Calculated properties

harmonic transition-state theory on optB88-vdW//rev-vdW-DF2 gives the reaction Rh(CH2CHCHCH2)(Cp)* + O* → Rh(Cp)* + CH2CHCHCH2O* on Rh(211) precovered with 7.9 O per nm² (1.78 nm² cell) (remark: the same calculation in rev-vdW-DF2 missed its lab check on clean surfaces' barriers; the layer rearranges into a higher form than its reference, and a lower one may exist; may be too fast, as any rise to the separated fragments isn't counted) a 200 °C forward rate constant per site at unit coverages, log10(k/s⁻¹) of -8.0, a 300 °C forward rate constant per site at unit coverages, log10(k/s⁻¹) of -4.1 and a 400 °C forward rate constant per site at unit coverages, log10(k/s⁻¹) of -1.3. harmonic transition-state theory on RPBE//rev-vdW-DF2 predicts that the reaction Ru(cod)(CO)3* → Ru(cyclo[CCH2CH2CHCHCH2CH2CH])(CO)3* + H* on Ru(0001) precovered with 1.3 cod per nm² (1.59 nm² cell, cod: 1,5-cyclooctadiene) (remark: an adsorbed state may be short-lived; only an estimate, as no saddle converged; may be too fast, as any rise to the separated fragments isn't counted) has a decadic logarithm of the forward rate coefficient in s⁻¹ at 200 °C of 5.3, a decadic logarithm of the forward rate coefficient in s⁻¹ at 300 °C of 6.6 and a decadic logarithm of the forward rate coefficient in s⁻¹ at 400 °C of 7.6.